Computed values

LDA (VWN) run on InGaAlAs3 (space group P3m1), +3% uniaxial strain along [0001], other dimensions held finished: calculated band gap = 0.00 eV
MN15-L run on SrSc2O4 (space group Ama2), biaxially strained by +1% in the (010) plane, cell otherwise fixed finished: calculated smallest direct gap = 3.249 eV
r2SCAN+SOC run on Sc2CdGa3 (space group P3m1) finished: volume = 18.7 Å³/atom
PET-OMat-S+D3(BJ) (machine-learned potential) run on Mg3NBi (space group Pm-3m) finished: shear modulus (Hill average) = 52.11 GPa, Young's modulus (Hill average) = 128.2 GPa, elastic constant C11 = 134.6 GPa, elastic constant C12 = 51.64 GPa, elastic constant C44 = 60.71 GPa, Poisson's ratio (Hill average) = 0.230